β-Si3N4(0001) (Cl: 6.0 nm⁻², NH: 6.0 nm⁻²), etch step (*N)2(*NH)SiCl + H2O(g) → (*N)2SiCl(OH)···*NH2 (H2O adding across the Si-N back bond (to *NH)), 1.50 nm² supercell / rev-vdW-DF2//r2SCAN+rVV10 (remark: not checked against measurements; other bonds change too; the product isn't quite the equation's) / energy change on forming the product from the separated reactants 0.04 eV
the reaction AlH2(EtCp)* → AlH(EtCp)* + H* on Al-terminated Ni2Al3(10-11) / optB88-vdW//rev-vdW-DF2 (remark: this method puts whole depositions too far uphill; an adsorbate's ring lies on the surface, and has nearly left its metal) / ΔE of reaction with adsorbates at infinite separation 0.02 eV
GeS2 in the amorphous state, reaction Ge-S + H2 → Ge-H + H-S of one molecule with one Ge-S bond, lowest located in a site search for this bond type / r2SCAN on r2SCAN+rVV10 geometries (remark: the same calculation in r2SCAN+rVV10 missed its lab check on reaction energies; a learned potential made the glass; the attacked bond doesn't fully break) / reaction energy relative to the gas-phase molecule and the pristine glass (negative = exothermic) -0.55 eV
hydroxylated rutile SnO2(110) with 4.7 terminal OH and 4.7 bridging OH per nm², reaction O-Sn(NMe2)3* + O → O-Sn(NMe2)2(NMeCH2)* + OH (hydrogen abstraction by a radical; following O-H* + Sn(NMe2)4 → O-Sn(NMe2)3* + HNMe2; the grafted Sn is bonded to one O and one OH of the surface), surface cell area 1.29 nm² / rev-vdW-DF2//r2SCAN+rVV10 (remark: not checked against measurements; sensitive to the slab's thickness; the starting surface has a lower form) / reaction energy after desorption of the gaseous product, relative to the separated reactants -2.74 eV
silicon-rich amorphous SiN:H network in which H makes up 13% of the atoms (Si52N56H16 cell), reaction Si-Si + HCl → Si-Cl + H-Si of one molecule with one Si-Si bond, bond length 2.6 Å (site chosen for a low product energy), attacked Si bonded to 2 N and 2 Si, leaving Si bonded to 1 N and 3 Si, angles to the bond 109°, 112° and 126° / PBE0-D3(BJ) on r2SCAN+rVV10 geometries (remark: the same calculation in r2SCAN+rVV10 missed its lab check on reaction energies; the glass is a bond-switching model; the molecule splits at another bond first) / reaction energy relative to the gas-phase molecule and the pristine glass (negative = exothermic) -1.13 eV
otherwise H-covered 2×1 surface of 3C-SiC(001), reaction H(g) + NH2* → NH* + H2(g) (abstraction by a radical) at a surface Si atom, H bonded to a neighbouring Si, A = 1.52 nm² per cell / RPBE//r2SCAN+rVV10 (remark: not checked against measurements) / reaction energy after desorption of the gaseous product, relative to the separated reactants -0.35 eV / energy of reaction from isolated reactants to adsorbed products, before any product desorbs -0.34 eV / ΔE_des of the gaseous product -0.01 eV
pristine RuO2(110) surface, etch step CCl4(g) → CCl3 (on 1 Ru) + Cl (on 1 Ru), where the CCl3 is held only through its Cl, with no bond from its C to the surface (CCl4 breaking its C-Cl bond), surface unit cell of 1.18 nm² / rev-vdW-DF2//r2SCAN+rVV10 (remark: not checked against measurements; a far lower form of the product probably exists; its electronic state is in doubt; r2SCAN+rVV10's magnetism here may be an artefact) / energy of the product relative to the separated reactants -0.76 eV
AlH(CH3)2* ⟶ AlH(CH3)* + CH3* on Al/Sc-terminated Al3Sc(111) with an Br areal density of 8.6 atoms per nm², 1.16 nm² surface supercell / r2SCAN+rVV10//rev-vdW-DF2 (remark: this method puts whole depositions too far uphill; an adsorbed state may be short-lived) / ΔE of reaction with adsorbates at infinite separation 0.54 eV
SiH3N(CH3)2* → SiH2N(CH3)2* + H* on Co/Si-terminated CoSi2(110) / optB88-vdW//rev-vdW-DF2 (remark: not checked against measurements; an adsorbed state has a lower form, perhaps behind a barrier) / ΔE of reaction with adsorbates at infinite separation -0.68 eV
(100) surface of Si0.5Ge0.5 in the 2×1 reconstruction with one H at each end of every dimer, etch step (*GeH)(*Si)2SiH + F2(g) → (*GeH)(*Si)SiHF + *SiF (F2 breaking the Si-Si back bond), Si site with initial bond lengths Si–H 1.49 Å, Si–Si 2.35 and 2.36 Å, Si–Ge 2.46 Å, cleavage of the 2.36 Å bond, 1.22 nm² surface cell / rev-vdW-DF2//r2SCAN+rVV10 (remark: not checked against measurements; one random arrangement of the alloy) / energy change on forming the product from the separated reactants -6.70 eV
dissociation of adsorbed BH2Cl into adsorbed BH2 and Cl on Rh(100) / optB88-vdW//rev-vdW-DF2 (remark: not checked against measurements) / ΔE of reaction with adsorbates at infinite separation -0.99 eV
Si3H8* dissociating to SiH3SiH2* + SiH3* on Ni/Si-terminated NiSi(111) carrying 0.6 preadsorbed iPr-dad per square nanometre, 1.54 nm² cell, iPr-dad: 1,4-diisopropyl-1,4-diazabutadiene / RPBE//rev-vdW-DF2 (remark: not checked against measurements; an adsorbed state may be short-lived) / ΔE of reaction with adsorbates at infinite separation -1.40 eV